Computed values

[Ce(C2H5O7P2)(OH)(H2O)5]⁻ in aqueous solution, square antiprismatic, doublet, ligand bound by 2 phosphoryl O, protonated at alcohol O and phosphoryl O; ligand, in any protonation state: 1-hydroxyethane-1,1-diphosphonate by ωB97M-V/SMD//B3LYP-D4 with no outer waters → lowest Wiberg bond order from Ce to the ligand's phosphoryl O 0.49, highest Wiberg bond order from Ce to the ligand's phosphoryl O 0.52, cerium–hydroxo Wiberg bond order (WBO) 0.55, min. Ce–O(aqua) Wiberg bond order (WBO) 0.15, WBI_max(Ce–OH₂) 0.29